compound, symmetry, theory, result
Ag1 Cl8 K1 Pu2, "P2/m, No. 10", r2SCAN+U, volume 30.8 Å³/atom
Ga1 Ni2 Sc6, "Immm, No. 71", DFT (r2SCAN), gallium 4p occupation number per atom 2.9; E_F-referenced center of mass of the occupied Ga 4p partial DOS -1.98 eV
Ag2 Au2 In1, "C2/c, No. 15", DFT (r2SCAN), silver 4d occupation number per atom 9.8; E_F-referenced center of mass of the occupied Ag 4d partial DOS -4.91 eV; gold 5d occupation number per atom 9.7; E_F-referenced center of mass of the occupied Au 5d partial DOS -4.65 eV; indium 5s occupation number per atom 1.4; E_F-referenced center of mass of the occupied In 5s partial DOS -6.05 eV
Mn2 Ni1 Sn3, "Cmmm, No. 65", DFT (r2SCAN), density of states at the Fermi level with spin-orbit coupling 0.56 per eV per atom
Ba5 O2 Sb2, "P4/mmm, No. 123", r2SCAN+rVV10, slope of E_g versus pressure -21.1 meV/GPa; calculated V(dE_g/dV) 0.89 eV; calculated dE_g^dir/d ln V 0.89 eV; K 42.2 GPa
Mg1 S1 Se1 Zn1, "R3m, No. 160", DFT (r2SCAN), magnitude of C_Q(Zn) 2.52 MHz; maximum zinc nuclear quadrupole resonance (NQR) frequency 0.756 MHz; Se-site V_zz -7.14 ×10²¹ V/m²; η_Q(Se) 0.00; S-site V_zz 3.33 ×10²¹ V/m²; η_Q(S) 0.00
C6H4HgN4S2, "C2/c, No. 15", r2SCAN+rVV10, hydrogen 1s occupation number per atom 0.7; VBM-referenced center of mass of the occupied H 1s partial DOS -6.49 eV; sulfur 3p occupation number per atom 4.3; VBM-referenced center of mass of the occupied S 3p partial DOS -2.58 eV
Ba3Pd3Zn, C2/m, DFT (r2SCAN), closest Pd–Zn contact distance 2.62 angstrom; Pd–Pd nearest-neighbor distance 2.86 angstrom; closest Ba–Pd contact distance 3.19 angstrom
Ca2 In1 O5 Sc1, "Cmc2_1, No. 36", DFT (r2SCAN), r²SCAN energy gap without spin-orbit interaction 3.40 eV
Cr1 Li2 Mn2 O6, "P2_1, No. 4", r2SCAN+U, closest Mn–O contact distance 1.88 angstrom; closest Cr–O contact distance 1.97 angstrom; closest Li–O contact distance 2.00 angstrom
Ru7 W1, "P-6m2, No. 187", DFT (r2SCAN), unscreened Drude plasma frequency ħω_p 5.96 eV; lowest unscreened intraband plasma energy over electric-field directions 5.72 eV; lowest volume plasmon energy E_p 10.91 eV; plasmonic FOM (−Re ε/Im ε) at 633 nm 0.02; solar absorptance at zero transmittance 30 %; daylight transmission at 10 nm thickness 7 %
Co2 Ga3 La3, "C2/m, No. 12", DFT (r2SCAN), interband contribution to ε_2 at 0.5 eV 57; interband contribution to ε_2 at 0.75 eV 49; interband contribution to ε_2 at 1 eV 37; interband contribution to ε_2 at 1.25 eV 30; interband contribution to ε_2 at 1.5 eV 27; interband contribution to ε_2 at 2 eV 20